r2SCAN gives C at the asymmetric Σ75 52.2° GB with planes (3 -4 0)/(2 -11 10) in face-centred cubic Ir (lowest arrangement found, 1.8 solute atoms per nm²) a minimum C-Ir internuclear distance of 1.94 Å, an avg. Bader charge (C solutes) of -0.51 e and a mean Voronoi volume of the carbon solutes of 10.9 Å^3.